1. CdTh(AsO4)2 (I-4m2): r2SCAN + spin-orbit coupling electronic band gap at the r2SCAN+SOC level 3.92 eV
2. zinc selenate (Pnma): r2SCAN + spin-orbit coupling electronic band gap at the r2SCAN+SOC level 3.08 eV
3. Cs2PdICl3 (Amm2): r2SCAN + spin-orbit coupling electronic band gap at the r2SCAN+SOC level 1.41 eV
4. calcium pyrotantalate (Cmcm): r2SCAN + spin-orbit coupling electronic band gap at the r2SCAN+SOC level 3.39 eV
5. ZrLi₂Na₂Se₄ (C2/m): r2SCAN + spin-orbit coupling electronic band gap at the r2SCAN+SOC level 1.11 eV
6. palladium dioxide (R3̄m): r2SCAN + spin-orbit coupling electronic band gap at the r2SCAN+SOC level 1.38 eV
7. KTaB2O6 (Pmn21): r2SCAN + spin-orbit coupling electronic band gap at the r2SCAN+SOC level 4.17 eV
8. SnCaK₂Te₄ (I4̄2m): r2SCAN + spin-orbit coupling electronic band gap at the r2SCAN+SOC level 1.27 eV